{"compound": "monoclinic Ba2V3O9", "space_group": "P21", "system": "biaxial ε∥ = +0.5%, (001) plane", "method": "BEEF-vdW", "net magnetic moment μ [μB/atom]": 0.07}
{"compound": "tetragonal ordered MnIn0.5Ga0.5", "space_group": "P4/mmm", "method": "GGA-PBEsol", "net magnetic moment μ [μB/atom]": 1.24}
{"compound": "rhombohedral Ir2NiAg2", "space_group": "R-3m", "method": "r²SCAN+rVV10", "net magnetic moment μ [μB/atom]": 0.13}
{"compound": "IrNiCuAl", "space_group": "F-43m", "system": "on the lattice of IrPtCuAl", "method": "GGA-PBEsol", "net magnetic moment μ [μB/atom]": 0.00}
{"compound": "orthorhombic Er2Ni2Sn", "space_group": "Immm", "method": "HSE06", "remark": "not the ground state", "net magnetic moment μ [μB/atom]": 1.27}
{"compound": "cubic LuCo4Au", "space_group": "F-43m", "method": "HSE06", "net magnetic moment μ [μB/atom]": 1.06}
{"compound": "hexagonal RbVI3", "space_group": "P63/mmc", "method": "B3LYP", "remark": "not the ground state", "net magnetic moment μ [μB/atom]": 0.60}
{"compound": "orthorhombic Fe5Ru", "space_group": "Cmmm", "method": "r²SCAN", "net magnetic moment μ [μB/atom]": 2.42}
{"compound": "tetragonal SrCr2C2", "space_group": "I4/mmm", "system": "+1% biaxial strain parallel to (001), zero out-of-plane strain", "method": "GGA-PBEsol", "net magnetic moment μ [μB/atom]": 0.00}
{"compound": "La2FeZnO6", "space_group": "R-3", "system": "at 15 GPa", "method": "PBEsol+SOC", "net magnetic moment μ [μB/atom]": 0.20}
{"compound": "orthorhombic Sr2FeO3", "space_group": "Immm", "method": "r²SCAN-L", "net magnetic moment μ [μB/atom]": 0.50}
{"compound": "tetragonal CrRh4", "space_group": "I4/m", "method": "r²SCAN", "net magnetic moment μ [μB/atom]": 0.34}